DFT results

Task: estimate the r²SCAN+SOC result for the (100) surface of La2Pd2Sn (P4/mbm) (15.6 Å film).
Answer: work function Φ 2.62 eV

Task: estimate the GGA-PBEsol result for the tetragonal U3Si(101) surface (9.7 Å thick layer).
Answer: work function Φ 3.63 eV

Task: estimate the HSE result for the (110) surface of CoPtCuAl5 (P4mm) (10.0 Å film) (remark: doubtful).
Answer: work function Φ 4.69 eV

Task: estimate the GGA-PBEsol result for the (001) surface of CoPd2 (I4/mmm) (5.5 Å film).
Answer: work function Φ 4.89 eV

Q: What does r²SCAN+SOC give for the Sc2BiS(11-20) surface (R-3m) (7.6 Å thick layer)?
A: The work function Φ is 3.76 eV.

Task: estimate the r²SCAN result for the Nb6MoCr(100) surface (I4/mmm) (4.5 Å thick layer) (remark: doubtful: the cells may be in different spin or electronic states, so their differences needn't come from the stated change).
Answer: work function Φ 4.42 eV

Q: What does BEEF-vdW give for the V2ZnN(10-10) surface (P6_3/mmc) (12.4 Å thick layer)?
A: The work function Φ is 4.26 eV.

Task: estimate the SOGGA result for the Ir2PtGe4(001) surface (C2/m) (11.3 Å thick layer).
Answer: work function Φ 4.69 eV

Q: What does BEEF-vdW give for the Ca4Mg3(11-20) surface (R-3) (14.9 Å thick layer)?
A: The work function Φ is 3.02 eV.

Q: What does r²SCAN give for the Ga5P4Sb(100) surface (I-4) (4.4 Å thick layer)?
A: The work function Φ is 4.72 eV.

Task: estimate the HSE result for the Pt3Cu(10-10) surface (R-3m) (6.3 Å thick layer).
Answer: work function Φ 5.61 eV

Task: estimate the BEEF-vdW result for the SrCaSi4(11-20) surface (P-3m1) (7.8 Å thick layer).
Answer: work function Φ 3.70 eV

Task: estimate the vdW-DF2 result for a (11-20) film of PtB (about 9 Å thick).
Answer: work function Φ 5.43 eV

Task: estimate the GGA-PBEsol result for the TaRh2Al(100) surface (I4/mmm) (8.1 Å thick layer).
Answer: work function Φ 4.67 eV

Task: estimate the GGA-PBEsol result for the BaCu8P4(100) surface (P-1) (5.0 Å thick layer).
Answer: work function Φ 4.72 eV

Task: estimate the r²SCAN result for the IrPTe(001) surface (P2_1/c) (6.0 Å thick layer).
Answer: work function Φ 4.78 eV